We ran MACE-MPA-0 (machine-learned potential) on Au1 Mn6 Ni1 Ta4 [P$\bar{3}$m1] and found that its transverse acoustic velocity v$_T$ in polycrystalline form is 2.145 km/s and its θ$_D$^el is 300.9 K.